1. chlorinated monoclinic HfO2(-111), with 2.3 terminal Cl and 6.9 bridging Cl per nm², reaction Cl* + MoO2Cl2 → MoO2Cl3* (bound by one of its O in the place of that Cl), 1.31 nm² cell, gas at 10 Pa: transition-state theory on r2SCAN+rVV10 (remark: this method missed its lab check on sticking probabilities; includes the strain of a crowded layer; the product can fall back, so it assumes a further step that takes 1 s) log10 of the net rate per site in s⁻¹ at 150 °C, ignoring competing reactions -9.0, log10 of the net rate per site in s⁻¹ at 250 °C, ignoring competing reactions -9.9, log10 of the net rate per site in s⁻¹ at 350 °C, ignoring competing reactions -10.4, log10 of the net rate per site in s⁻¹ at 450 °C, ignoring competing reactions -10.8